With hybrid DFT (HSE06), we obtain for InAlSe2 [I4/mcm] a computed bandgap energy of 0.12 eV.
Calculations on the (010) monoclinic Sr3Si2O7 surface [P21/c, No. 14] with G₀W₀@r²SCAN, with the vacuum from r²SCAN (remark: about 1.7 eV more on a face of like energy) yield a G₀W₀ ionisation potential (IP) of 6.71 eV and an E_vac − E_CBM (G_0W_0) of -0.35 eV.